Formula, Symmetry, Functional, Remark, Lowest Γ-point phonon frequency excluding acoustic modes (imaginary reported as negative) [1/cm]
hcp Re, "P63/mmc, no. 194", DFT-PBE, doubtful, 70.34
Al2TaNbO8, Imm2, PET-OMat-S (machine-learned potential), -, 21.81
SSeTa, "P3m1, no. 156", PBE+D3(BJ), -, 154.1
O5SbTa, "Pmmm, no. 47", PBEsol+U, -, -128.5